Simulation summary

Crystal, Symmetry, System, Method, Result
(110)-oriented IrNiScY surface, "F-43m, #216", 6.9 Å film, HSE06 hybrid DFT, calculated band-gap energy 0.00 eV
N3Y4Zn, "P63/mmc, #194", "point defect H_i⁰, 48-atom cell", DFT (PBEsol), D(E) averaged from about 0.4 eV below to about 0.4 eV above E_F 0.419 states/eV per atom
MoN2Zr, "P-6m2, #187", "point defect P_N (next to 3 Mo and 2 Zr), 1 in 16", HSE06 hybrid DFT, substitution energy 1.20 eV
TiNb2Cu12, I4/m, -, HSE06 hybrid DFT, D(E) averaged from about 0.4 eV below to about 0.4 eV above E_F 0.442 states/eV per atom